DFT results

Calculations on CH₃OH* → CH₃O* + H* on Rh(111) precovered with 3.0 CH₂CHCH₂/nm² (1.01 nm² cell) with RPBE//rev-vdW-DF2 (remark: the reactant is unbound in this method, so this means little) yield a reaction barrier measured from the adsorbed reactant of 0.98 eV.
With RPBE//rev-vdW-DF2, we obtain for CH₃N(C)CH₂CNC* → CH₃N(C)CH₂C* + CN* on Ni(111) a reaction barrier measured from the adsorbed reactant of 0.45 eV.
Calculations on CHCCC* dissociation into CCC* and CH* on the Al-terminated θ-CuAl₂(001) surface with optB88-vdW//rev-vdW-DF2 (remark: the same calculation in rev-vdW-DF2 missed its lab check; the surface itself rearranges) yield a reaction barrier measured from the adsorbed reactant of 1.60 eV.
With RPBE//rev-vdW-DF2, we obtain for the reaction CH3CHCHC(CH3)O* → CH3CCHC(CH3)O* + H* on Co/Si-terminated CoSi(100) (remark: the top lies below the separated reactants or products) a reaction barrier measured from the adsorbed reactant of 0.75 eV and a TS energy vs. gas-phase reactant of 0.07 eV.
Calculations on Ir(CH₃C(O)CC(CH₃)O)(CO)₂* → Ir(CO)₂* + CH₃C(O)CC(CH₃)O* on Ir(111) with rev-vdW-DF2 (remark: this method missed its lab check) yield a reaction barrier measured from the adsorbed reactant of 0.43 eV.
Calculations on the reaction H2O* → OH* + H* on Mo(110) precovered with 10.7 F per nm² (1.12 nm² cell) with optB88-vdW//rev-vdW-DF2 (remark: the same calculation in rev-vdW-DF2 missed its lab check on clean surfaces' barriers; the layer has a lower arrangement that the search missed; the barrier may be too high, as the path starts above the reactants' lowest state) yield a reaction barrier measured from the adsorbed reactant of 0.98 eV, an E_a,rev (from separately adsorbed products) of 1.88 eV and a ΔE_TS relative to the clean surface (gas-phase reference for both) of 0.26 eV.
With rev-vdW-DF2, we obtain for the bond-breaking step that turns adsorbed SiHCl₃ into adsorbed SiHCl₂ plus chlorine adatom on Co/Si-terminated CoSi₂(110) (remark: this method missed its lab check; it probably has a faster way to split) a reaction barrier measured from the adsorbed reactant of 0.37 eV and a TS energy vs. gas-phase reactant of -0.07 eV.
Calculations on the reaction SiCl3CH3* → CH3* + SiCl3* on Si-terminated C54-TiSi2(111) with rev-vdW-DF2 (remark: this method missed its lab check) yield a reaction barrier measured from the adsorbed reactant of 2.21 eV and a TS energy vs. gas-phase reactant of 1.82 eV.
With rev-vdW-DF2, we obtain for the reaction Ti(N(CH3)2)2(Cp)* → Ti(N(CH3)2)2* + (Cp)* on N/Ti-terminated TiN(100) (remark: this method missed its lab check; DFT didn't follow the whole path) a reaction barrier measured from the adsorbed reactant of 1.18 eV.
With optB88-vdW//rev-vdW-DF2, we obtain for *CH₃O → *HCHO + *H over W(110) (remark: the same calculation in rev-vdW-DF2 missed its lab check) a reaction barrier measured from the adsorbed reactant of 0.93 eV.
Calculations on the reaction cyclo[C(CHCH)CCCHCH]* → cyclo[C(CHC)CCCHCH]* + H* on Ru(10-15) with optB88-vdW//rev-vdW-DF2 (remark: the same calculation in rev-vdW-DF2 missed its lab check) yield a reaction barrier measured from the adsorbed reactant of 0.57 eV.
With optB88-vdW//rev-vdW-DF2, we obtain for dissociation of adsorbed CO₂ into CO* and O* on Si-terminated Mo₅Si₃(110) (remark: the same calculation in rev-vdW-DF2 missed its lab check) a reaction barrier measured from the adsorbed reactant of 0.48 eV and a TS energy vs. gas-phase reactant of -0.19 eV.
With r2SCAN+rVV10//rev-vdW-DF2, we obtain for the reaction Co(cyclo[CCHCHCHCH])(Cp)* → Co(Cp)* + cyclo[CCHCHCHCH]* on Al/Co-terminated CoAl(110) (remark: the same calculation in rev-vdW-DF2 missed its lab check; the energy of spin polarization is rev-vdW-DF2's; the program warned about an electronic state; the slab's lower magnetic state isn't used) a reaction barrier measured from the adsorbed reactant of 0.95 eV.
Calculations on the reaction H2* → 2 H* on Sc/Si-terminated ScSi(010) (axes c < a < b) with r2SCAN+rVV10//rev-vdW-DF2 (remark: the same calculation in rev-vdW-DF2 missed its lab check; the program warned about an electronic state) yield a reaction barrier measured from the adsorbed reactant of 0.59 eV and a TS energy vs. gas-phase reactant of 0.35 eV.
With optB88-vdW//rev-vdW-DF2, we obtain for the dissociation of Al(CH₃CH(CH₂)CH₃)2I* into Al(CH₃CH(CH₂)CH₃)2* and I* on Al/Sc-terminated Al₃Sc(111) (remark: the same calculation in rev-vdW-DF2 missed its lab check; an adsorbate has partly split) a reaction barrier measured from the adsorbed reactant of 0.01 eV.
Calculations on cleavage of hydrogen from surface-bound SiH₄, with SiH₃ and H both staying adsorbed, on tetragonal WSi₂(112) terminated by silicon with RPBE//rev-vdW-DF2 (remark: the reactant is unbound in this method, so this means little) yield a reaction barrier measured from the adsorbed reactant of 0.59 eV.
Calculations on the surface reaction Ta(NH₃)Cl(a) → Ta(NH₂)Cl(a) + H(a) on the N termination of ε-TaN(101̄1) with rev-vdW-DF2 (remark: this method missed its lab check) yield a reaction barrier measured from the adsorbed reactant of 0.52 eV.
With RPBE//rev-vdW-DF2, we obtain for the CCHCC* → CHC* + C2* step on the Si-terminated PtSi(011) surface, indexed with b < a < c a reaction barrier measured from the adsorbed reactant of 2.03 eV.
With r2SCAN+rVV10//rev-vdW-DF2, we obtain for the reaction Ti(cyclo[CCHCHCHCH])* → Ti* + cyclo[CCHCHCHCH]* on Si-terminated TiSi(210) (axes b < c < a) (remark: the same calculation in rev-vdW-DF2 missed its lab check) a reaction barrier measured from the adsorbed reactant of 1.60 eV.
Calculations on the reaction Ti(C₆H₆)* → Ti* + C₆H₆* on Al-terminated Al₃Ti(110) with r2SCAN+rVV10//rev-vdW-DF2 (remark: the same calculation in rev-vdW-DF2 missed its lab check; the saddle has no imaginary mode on a rigid slab) yield a reaction barrier measured from the adsorbed reactant of 2.24 eV.
With RPBE//rev-vdW-DF2, we obtain for the process Mo(NH₃)Br₂(a) → Mo(HBr)(NH₂)Br(a) on a β-Mo₂N(001) slab terminated by Mo/N a reaction barrier measured from the adsorbed reactant of 1.84 eV.
Calculations on the reaction Al(C2H5)2(acac)* → Al(C2H5)2* + acac* on Al/Rh-terminated RhAl(110) (acac: acetylacetonate) with rev-vdW-DF2 (remark: this method missed its lab check; only an estimate, as no saddle converged) yield a reaction barrier measured from the adsorbed reactant of 1.13 eV and a TS energy vs. gas-phase reactant of -0.53 eV.
Calculations on CH₂C(CH₂)NH_ad → CH₂C(CH₂)N_ad + H_ad on δ-Ni₂Si (100) (Ni-terminated, axes b < a < c) with rev-vdW-DF2 (remark: this method missed its lab check) yield a reaction barrier measured from the adsorbed reactant of 1.07 eV.
Calculations on the fragmentation of adsorbed Ni(CO)₃ into Ni(CO)₂ and CO adspecies on Si-terminated NiSi₂(111) with r2SCAN+rVV10//rev-vdW-DF2 (remark: the same calculation in rev-vdW-DF2 missed its lab check; the saddle has no imaginary mode on a rigid slab; the top lies below the separated reactants or products) yield a reaction barrier measured from the adsorbed reactant of 0.36 eV.